{"compound": "Cd5HgS6", "space_group": "P3m1", "system": "P substituting for S (site 1 of 6), 1 in 18", "method": "DFT (LDA)", "remark": "doubtful: it includes the strain energy of another functional's geometry", "substitution energy [eV]": 2.5}
{"compound": "Sr2ZrSnO6(100) surface", "space_group": "P4/mbm", "system": "8.7 Å film", "method": "DFT-PBE", "mean nearest-neighbour (NN) spacing [angstrom]": 2.128, "distance between the top and bottom atomic planes of the slab [angstrom]": 7.878, "closest atom–atom distance [angstrom]": 1.934}